First-principles data

orthorhombic CaSO4 (100) with a chalcopyrite AgAlTe2 (101) overlayer was studied in r2SCAN+rVV10 with HSE06 band edges, where its barrier height for holes going from AgAlTe2 to CaSO4 equals 3.83 eV and its barrier height for electrons going from CaSO4 to AgAlTe2 equals -2.42 eV. Within r2SCAN+rVV10 with HSE06 band edges, hexagonal MoSe2 (0001) with a rhombohedral KErS2 (0001) overlayer, coincidence cell 2 (remark: 4f levels left out) is found to have a barrier height for holes going from KErS2 to MoSe2 of 0.734 eV and a barrier height for electrons going from MoSe2 to KErS2 of 2.53 eV.